Computed values

1. Ru substituted on the Cu site at the (211) twin boundary in CuAl2 (θ phase), solute coverage of 1.36 nm⁻²: DFT (PBEsol) (remark: not checked against measurements; may include another fault beside the boundary) ΔE_seg, most stable site, referenced to the like site in bulk CuAl2 (negative for binding) -0.33 eV